DFT results

| Compound | Symmetry | Case | Method | Remark | Result |
|---|---|---|---|---|---|
| Hf3AlC2 MAX phase | P63/mmc | interstitial H | r²SCAN | - | E_b of one added H atom 0.36 eV; lattice volume expansion due to a single hydrogen interstitial -0.9 Å³; change in total cell magnetisation on addition of one hydrogen atom 0.00 μ_B |
| L11 PdPt | - | interstitial H | r²SCAN | - | E_b of one added H atom -0.13 eV; lattice volume expansion due to a single hydrogen interstitial 3.3 Å³; change in total cell magnetisation on addition of one hydrogen atom -0.85 μ_B |
| NbGe | P213 | interstitial H | r²SCAN | with a doubt in its output | E_b of one added H atom 0.35 eV |
| Zr3PbO | Cmcm | interstitial H | r²SCAN | - | E_b of one added H atom 0.43 eV; lattice volume expansion due to a single hydrogen interstitial 1.0 Å³; change in total cell magnetisation on addition of one hydrogen atom 0.00 μ_B |
| TaRh4Zn3 | P4/mmm | interstitial H | r²SCAN | - | E_b of one added H atom -0.55 eV; lattice volume expansion due to a single hydrogen interstitial 3.4 Å³; change in total cell magnetisation on addition of one hydrogen atom 0.00 μ_B |
| Ga2PdZr | Pnma | interstitial H | r²SCAN | - | E_b of one added H atom -0.50 eV; lattice volume expansion due to a single hydrogen interstitial 4.6 Å³; change in total cell magnetisation on addition of one hydrogen atom 0.00 μ_B |
| InTe4Y5 | I4/m | interstitial H | r2SCAN+rVV10 | - | E_b of one added H atom -0.12 eV; lattice volume expansion due to a single hydrogen interstitial 1.8 Å³; change in total cell magnetisation on addition of one hydrogen atom 0.00 μ_B |
| Pt5Ge | C2/m | interstitial H | r²SCAN | - | E_b of one added H atom -0.31 eV; lattice volume expansion due to a single hydrogen interstitial 4.3 Å³; change in total cell magnetisation on addition of one hydrogen atom 0.00 μ_B |
| InNTi2 MAX phase | - | interstitial H | r²SCAN | - | E_b of one added H atom -0.31 eV; lattice volume expansion due to a single hydrogen interstitial 3.1 Å³; change in total cell magnetisation on addition of one hydrogen atom 0.00 μ_B |
| NTi6 | P-31m | interstitial H | r²SCAN | - | E_b of one added H atom 0.78 eV; lattice volume expansion due to a single hydrogen interstitial 1.0 Å³; change in total cell magnetisation on addition of one hydrogen atom 0.00 μ_B |
| Cu4Hf3Si2 | P-62m | interstitial H | GGA-PBEsol | - | E_b of one added H atom 0.14 eV; lattice volume expansion due to a single hydrogen interstitial 1.8 Å³; change in total cell magnetisation on addition of one hydrogen atom 0.00 μ_B |
| Ni4Sc5Si6 | Immm | interstitial H | r²SCAN | - | E_b of one added H atom -0.02 eV; lattice volume expansion due to a single hydrogen interstitial 0.7 Å³; change in total cell magnetisation on addition of one hydrogen atom 0.00 μ_B |